Computed values

Crystal	Case	Method	Remark	Result
Cu(111) (clean surface)	In atom (in C2H6In; bonded to 2 C, and to 3 Cu of the surface) of the adsorbed product of the step InMe3 → InMe2* + Me*, 1.14 nm⁻² coverage	RPBE ΔSCF on r2SCAN+rVV10 geometries	not checked against measurements; the product may have lower forms	work-function-corrected In 3d5/2 core-level shift relative to In bonded to 3 C in gaseous InMe3 (adsorbate-free surface Φ added) -2.07 eV
am-InGaZnO4 with a surface OH concentration of 6.9 per nm²	surface In atom (bonded to 5 O; 3.8 Å below the adsorbate-free surface's top heavy atom) beside the adsorbed product of the step O-H* + O-AlMeCl* → (O)2AlCl* + CH4 (earlier: AlMe2Cl monomer binds at O-H and loses Me as CH4), 0.86 nm⁻² coverage	r2SCAN ΔSCF on r2SCAN+rVV10 geometries	its lab check passed, but had no case like this; one small patch, and a learned potential made the glass; the surface is metastable, as it has a lower form; the product may have lower forms	ΔBE(In 3d5/2) vs. the substrate peak 0.22 eV; ΔBE_initial(In 3d5/2) vs. substrate peak 0.19 eV; In 3d5/2 XPS shift due to final-state effects, measured from the substrate's own peak 0.03 eV
Mo(110), with half a layer of O in threefold hollows (2×1)	In atom (in C2H6In; bonded to 2 C, and to 2 O of the surface) of the adsorbed product of the step InMe3 → InMe2* + Me*, coverage 0.89 per nm²	r2SCAN ΔSCF on r2SCAN+rVV10 geometries	not checked against measurements; the product may have lower forms	work-function-corrected In 3d5/2 core-level shift relative to In bonded to 3 C in gaseous InMe3 (adsorbate-free surface Φ added) -0.21 eV; initial-state part of the In 3d5/2 shift (relative to In bonded to 3 C in gaseous InMe3, after adding the adsorbate-free surface's work function) 1.70 eV; final-state (screening) part of the In 3d5/2 shift (relative to In bonded to 3 C in gaseous InMe3, after adding the adsorbate-free surface's work function) -1.91 eV
Si0.5Ge0.5(100)-(2×1):Cl with one Cl per dimer atom	In atom (in CH3In; bonded to C, and to Cl and Si of the surface) of reacted InMe3 (split into CH3ClIn (with Cl from the slab, on Si) and C2H6 (with no bond to the surface)), 0.82 nm⁻² coverage	PBEsol ΔSCF on r2SCAN+rVV10 geometries	not checked against measurements; one random arrangement of the alloy; other products may be lower	In 3d5/2 chemical shift with respect to In bonded to 3 C in trimethylindium (TMI) vapor -0.38 eV
hydroxylated (111) surface of bixbyite-type In2O3 with a bridging OH coverage of 3.4 nm⁻²	surface In atom (bonded to 6 O; 1.7 Å below the adsorbate-free surface's top heavy atom) beside reacted acetylacetone (enol) (split into C5H7O2 (on In) and H (on O)), 0.56 nm⁻² coverage	PBEsol ΔSCF on r2SCAN+rVV10 geometries	other products may be lower	ΔBE(In 3d5/2) vs. the substrate peak 0.27 eV
hydroxylated anatase TiO2(001), with 4.7 terminal OH per nm²	In atom (bonded to 3 C, and to O of the surface) of intact adsorbed InMe3, coverage 0.78 per nm²	r2SCAN ΔSCF on r2SCAN+rVV10 geometries	not checked against measurements; the real surface's full reconstruction is left out	In 3d5/2 chemical shift with respect to In bonded to 3 C in trimethylindium (TMI) vapor -1.40 eV; initial-state In 3d5/2 CLS referenced to In bonded to 3 C in InMe3 vapor -0.22 eV; core-hole screening contribution to the In 3d5/2 BE shift, referenced to In bonded to 3 C in gaseous TMI -1.18 eV
bare, unpassivated (100) TiN	In atom (in CH3In; bonded to C, and to 2 Ti of the surface) of the adsorbed product of the step InMe2* → InMe* + Me* (earlier: InMe3 dissociates at its bond to Me), 0.86 nm⁻² coverage	r2SCAN ΔSCF on r2SCAN+rVV10 geometries	not checked against measurements; the program warned about the relaxation's electronic state; the product may have lower forms	work-function-corrected In 3d5/2 core-level shift relative to In bonded to 3 C in gaseous InMe3 (adsorbate-free surface Φ added) -3.25 eV; initial-state part of the In 3d5/2 shift (relative to In bonded to 3 C in gaseous InMe3, after adding the adsorbate-free surface's work function) -0.36 eV; final-state (screening) part of the In 3d5/2 shift (relative to In bonded to 3 C in gaseous InMe3, after adding the adsorbate-free surface's work function) -2.89 eV